Sr₅NiPd₃Cu (space group Cmc2₁, orthorhombic); r2SCAN meta-GGA; density 5.39 g/cm³; energy above competing phases 49 meV/atom; cohesive energy 3.35 eV/atom; states at Fermi level 0.39 per eV per atom
NaTaMoO6 (space group Ima2); r²SCAN+U; density 4.68 g/cm³; energy above competing phases 47 meV/atom